Computed values

| crystal | space group | system | theory | remark | result |
|---|---|---|---|---|---|
| TaMo3Se7Cl | Amm2 | two dopants in close proximity | optB88-vdW | - | DOS near EF (about ±0.4 eV) 0.489 states/eV per atom |
| SnGe3Si | P1 | neutral Ge vacancy (next to 1 Si and 3 Sn), 30-atom cell | r2SCAN meta-GGA | - | DOS near EF (about ±0.4 eV) 0.166 states/eV per atom |
| CaMn2Bi2 | P2_1/m | - | r2SCAN meta-GGA | not the ground state | isotropic aggregate VP 3.216 km/s; shear sound speed (polycrystalline) 1.790 km/s; Debye temperature ΘD from the average sound velocity 200.0 K |
| InAl5P2As4 | P1 | - | r2SCAN meta-GGA | doubtful | electron effective mass m* 0.33 mₑ |
| Sc4C3 | I-43d | Ta(Sc), 1 of 16 replaced | r2SCAN meta-GGA | doubtful | substitutional energy 1.2 eV |
| CsCl-type TiRu | - | Li(Ti), 1 of 16 replaced | r2SCAN meta-GGA | - | lattice parameter a 3.058 Å; average bond length at the dopant site (8 nearest neighbors) 2.683 Å; volume change per atom -0.840 % |
| chalcopyrite AgInS2 | I-42d | Zr substituting for In, 1 in 8 | r²SCAN+rVV10 | doubtful: the moment doesn't fit the electron count, so bands are partly filled on this k-mesh | net spin magnetic moment per cell 0.778 Bohr magnetons; largest local spin magnetic moment μ_spin 0.344 Bohr magnetons |
| RuRh2Pt6 | C2/m | neutral V(Pt) (next to 6 Pt, 5 Rh and 1 Ru), 36-atom cell, μi = μi(pure element) | DFT (PBEsol) | - | formation energy E_f 1.4 eV |